Computed values

low-density amorphous InGaZnO$_4$ (5.24 g/cm³), Zn atom (bonded to 5 O; 3.25 Å from the defect) at an O vacancy holding two H (charge +2; as one H on metal and a hydroxyl; the missing O was bonded to 2 Ga and 2 Zn; nearest metals Ga at 1.8 Å, Ga at 1.9 Å, Zn at 2.6 Å, Zn at 3.4 Å and Zn at 3.6 Å)
functional: HSE06 on r2SCAN geometries
remark: such values missed their lab check; a learned potential made the glass; includes a lasting rearrangement of the glass
⁶⁷Zn quadrupolar coupling constant C_Q: 8.6 MHz